Calculated properties

a mean-field microkinetic model on RPBE//rev-vdW-DF2 (worse than guessing on published processes) run on thermal ALD of iridium on Ir(100) with Ir(CH2CHCH2)(CO)3 as the precursor, followed by O2 and then H2, doses: 10 Pa for 2 s then 100 Pa for 10 s then 100 Pa for 10 s, with 5 s purges (remark: this model missed its lab check; the precursor already loosens a ligand as it lands; the model has no sink for the precursor's carbon, so any that stays limits growth; etching; that may be false, as this functional puts deposition too far uphill; etching may be this functional's error) finished: net Ir deposition per ALD cycle at 100 °C = -20000 atoms/nm², net Ir deposition per ALD cycle at 200 °C = -1.2e+07 atoms/nm², net Ir deposition per ALD cycle at 300 °C = -8.8e+06 atoms/nm², net Ir deposition per ALD cycle at 400 °C = -6.5e+06 atoms/nm²